Simulation summary

Calculations on the (1 1 0) surface of zinc-blende AlP (3.8 Å thick) with HSE06 yield an electron affinity of 3.51 eV. With vdW-DF2, we obtain for the (0 1 0) surface of O₃SSr in No. 11 (7.9 Å thick) an electron affinity of 2.38 eV.